{"formula": "monoclinic Mn27Co2", "sg": "#8", "case": "close dopant pair", "xc": "r2SCAN", "remark": "doubtful", "minimum Co–Co separation [Å]": 2.825}